Simulation summary

At the r²SCAN level, TiNb2CN2 in P-6m2, hexagonal shows a formation enthalpy of -1.06 eV/atom.